Calculated properties

formula, symmetry, case, method, remark, result
Ba2Au6ZnGa, R-3m, "(11-20) surface, 10.3 Å film", PBEsol, -, E_vac − EF 4.15 eV
Zr-Fe-Co-Ga compound Zr3Fe2CoGa3, #174, -, r2SCAN, -, E_form -0.34 eV/atom
W-Ir-Rh-Al compound W2IrRh3Al2, #107, -, PET-MAD-S 1.6 (machine-learned potential), -, E_form -0.61 eV/atom
CuGeO3, C2/m, "sheet, 1 layer", MACE-MPA-0+D3(BJ) (machine-learned potential), not the ground state, cleavage energy Ecl 0.56 J m-2
K2HgTe2, C2/m, -, LDA, -, conduction-band effective mass 0.30 m₀
Hf-Zn-Ga compound HfZn2Ga2, #63, "(001) surface, 7.7 Å thick", optPBE-vdW, -, mean density of states in a window of roughly ±0.2 eV centred on EF 0.518 states/eV per atom
VGeSb, #129, "(100) surface, 7.2 Å thick", PBEsol, -, mean density of states in a window of roughly ±0.2 eV centred on EF 0.659 states/eV per atom; spin polarization near EF -6.82 %; largest on-site spin moment 1.484 Bohr magnetons
Rh-Au-Cu-Zn compound RhAuCuZn, #216, -, PBEsol, -, mean density of states in a window of roughly ±0.4 eV centred on EF 0.316 states/eV per atom